DFT results

r2SCAN+rVV10 run on Cs2CuCl4 in Pnma finished: rms displacement u_rms of Cl along [100] at T = 298 K = 0.181 angstrom, rms displacement of Cl along the b axis at 298 K = 0.205 angstrom, rms thermal displacement of Cl atoms parallel to c at 298 K = 0.201 angstrom